DFT results

Task: estimate the DD-RSH-CAM result for Ni(i) in FeSi-type ruthenium monosilicide (P2_13) (remark: an unsure finite-size correction; a lower state may be missing; spin-orbit coupling matters here, and is left out; less sure for a partly filled d or f shell; a charge may not be stable; this method missed its lab check).
Answer: (0/2-) transition level above the valence band 0.43 eV and (0/2-) transition level below the conduction band 0.04 eV

Task: estimate the r²SCAN with HSE06 band edges + a polaron self-interaction correction result for Gd(Si) in silicon carbodiimide nitride (Aea2) (remark: the host's gap may be too narrow; this method missed its lab check; 4f levels left out).
Answer: (0/1-) acceptor level above the valence band 1.51 eV and (0/1-) acceptor level below the conduction band 4.27 eV

Task: estimate the dielectric-dependent range-separated hybrid r²SCAN result for F_O in free-standing monolayer SnO (remark: the defect holds the carrier little better than the perfect sheet does; such values missed their lab check).
Answer: (1-/2-) double acceptor level above the valence band 4.89 eV, (1-/2-) double acceptor level below the conduction band 0.73 eV and charge-state transition energy E(-1/-2) on the absolute vacuum scale -2.17 eV

Q: What does HSE give for Re(Si) in alpha-silicon nitride (substitutional on Wyckoff letter c (multiplicity 6), nitrogen coordination number 4, mean neighbour distance 1.74 Å) (remark: spin-orbit coupling matters here, and is left out; less sure for a partly filled d or f shell; a charge may not be stable; an unsure finite-size correction; the carriers may be the host's own; the host's gap may be too narrow)?
A: The (4-/5-) transition level above the valence band is 6.06 eV and the (4-/5-) transition level below the conduction band is 0.07 eV.